Compound; System; Method; Remark; Adsorption energy prior to reaction, negative for binding [eV]
Si(001)-(2×1) with SB steps having rebonded edges and H passivation away from the reaction site; "reaction C2H2(g) → C2H2* (addition to dangling bonds; one C atom bonds to each site) at two neighbouring rebonded atoms at a step's foot (bare Si and bare Si), lateral cell area of 4.73 nm²"; ωB97M-V//r²SCAN+rVV10; "not checked against measurements; one of the step's bonds has already formed"; -0.87